Calculated properties

Within SevenNet-l3i5 (machine-learned potential), GaWN2 (P6_3/mmc) is found to have a shear modulus (Hill average) of 58.92 GPa, a Young's modulus (Hill average) of 169.4 GPa, an elastic constant C11 of 558.3 GPa, an elastic constant C12 of 378.3 GPa, an elastic constant C13 of 378.9 GPa and an elastic constant C33 of 682.1 GPa.

Within DFT (PBEsol), CoCu (Cmmm) is found to have a density of states within about 0.2 eV of the Fermi level of 1.008 states/eV per atom, a mean Fermi velocity of 3.162 10⁵ m/s, a spin polarisation near the Fermi level of -66.50 % and a largest spin moment on one atom of 1.550 μB.

Within SevenNet-0 (machine-learned potential), ZnTaO3 (Pm-3m) is found to have a bulk modulus of 193 GPa.

Within LAK, YInGa2O6 (P-3m1) is found to have an electron effective mass of 0.34 m_e.

TaWMoAs3 (P3m1) (in the unit cell of TaWMoP3) was studied in DFT (PBEsol), where its mean distance to the nearest neighbour equals 2.459 Å and its mean distance from the As site to its 6 nearest neighbours equals 2.468 Å.

Na2MgGeO4 (C2/m) was studied in DFT (PBEsol), where its shortest distance from Ge to its first shell of neighbours equals 1.885 Å and its longest distance from Ge to its first shell of neighbours equals 1.995 Å.

matlockite-type SrFBr was studied in r2SCAN meta-GGA, where its volume equals 22.0 Å³/atom.

Within r2SCAN meta-GGA, InB2Sb3 (P3m1) is found to have a density of 5.867 g/cm³, a mean distance to the nearest neighbour of 2.373 Å, a lattice constant a of 3.586 Å, a lattice constant c of 25.50 Å and a mean distance from the B site to its 4 nearest neighbours of 2.243 Å.

Within PET-OMat-S (machine-learned potential), a sheet of NiI2 is found to have a lowest optical phonon at the zone centre (negative if imaginary) of 67.75 cm⁻¹.

Within PET-MAD-S 1.6 (machine-learned potential), Ga5AsSb4 (R3m) (biaxial ε_∥ = -1%, (10-10) plane) is found to have a volume of 27.3 Å³/atom.

Within DFT (PBEsol), magnesium chromate(VI) (MgCrO4) (Cmcm) (+1% strain applied along the [001] axis) is found to have a hole mass (harmonic mean over directions) of 2.057 m_e, an energy relative to the unstrained cell of 0.185 meV/atom and a uniaxial stress, positive in tension of 0.811 GPa.

Within PBE+D3(BJ), hafnium silicon telluride (HfSiTe) (P4/nmm) (-3% strain applied along the [110] axis) is found to have a mean transverse strain of 1.305 %.

Ru2CoSn (P4_2/mmc) was studied in DFT (PBEsol), where its density equals 11.08 g/cm³, its mean distance to the nearest neighbour equals 2.608 Å, its lattice constant a equals 6.109 Å and its lattice constant c equals 6.101 Å.

Li4Ti3Cr5O16 (Cm) was studied in PBE+U, where its largest spin moment on one atom equals 2.970 μB.

Within PBE+D3(BJ), Cu2SbBr (P3m1) (in the unit cell of Cu2AsBr) is found to have a mean distance to the nearest neighbour of 2.391 Å and a mean distance from the Sb site to its first shell of neighbours of 2.459 Å.

Within DFT (PBE), GeSi15 (Amm2) (biaxial ε_∥ = +1.5%, (010) plane) is found to have a calculated band gap of 0.50 eV.